Calculated properties

| Compound | Case | Method | Remark | Total energy with respect to the rutile phase [meV per formula unit] |
|---|---|---|---|---|
| TiO2:In,W (α-PbO2 type, 2 In_Ti + 1 W_Ti per 16 f.u.) | most favorable arrangement found, no external stress | DFT-LDA | the same calculation in r2SCAN+rVV10 missed its lab check; the rutile cell can't hold a distortion that may lower it; these methods wrongly put other TiO2 phases below rutile; the α-PbO2-type cell's phonons weren't tested | -46.0 |
| anatase-phase TiO2 in which 1 Y and 1 P replace Ti atoms in a cell of 16 formula units | most favorable arrangement found, no external stress | r²SCAN+rVV10 | this method missed its lab check; the rutile cell can't hold a distortion that may lower it; these methods wrongly put other TiO2 phases below rutile | -6.2 |